DFT (PBEsol) gives W on Ni's site in Ni2Si in Pnma (the 4c Ni site whose nearest neighbor is Si at 2.32 Å) (remark: not checked against measurements) a defect formation energy relative to the lowest-energy W site at the Ni-rich limit where a native defect becomes spontaneous of 0.35 eV, a defect formation energy relative to the lowest-energy W site at the Si-rich limit where a native defect becomes spontaneous of 0.00 eV and a formation energy relative to the most stable W site, at the midpoint of the chemical potential range of 0.00 eV.